Calculated properties

crystal, symmetry, case, method, result
BaVO₆As (011) surface, "P2₁/c, monoclinic", terminated by O over O and BaAs, r2SCAN, out-of-plane displacement of outer oxygen atoms (positive away from the slab centre) -0.36 Å
MnAgS₂ (110) surface, "C2/m, monoclinic", terminated by S over AgMn, r2SCAN, out-of-plane displacement of outer sulfur atoms (positive away from the slab centre) 0.07 Å
silver(II) hexafluoroantimonate (AgSb₂F₁₂), "P1̄, triclinic", "(100)-oriented surface, terminated by F over 2 F", r2SCAN+rVV10, local magnetic moment of the topmost Ag atoms 0.60 μ_B
calcium peroxide (CaO₂), "C2/c, monoclinic", vacancy on the O sublattice, DD-RSH-CAM, E(0/-) - E_VBM 3.94 eV; E_CBM - E(0/-) 3.64 eV; E(-/2-) - E_VBM 4.04 eV; E_CBM - E(-/2-) 3.54 eV